Calculated properties

TaK$_{2}$Br$_{6}$ (space group Fm$\bar{3}$m), using the K$_{2}$TaCl$_{6}$ cell parameters by r²SCAN => DOS near E$_{F}$ (about ±0.2 eV) 0.686 states/eV per atom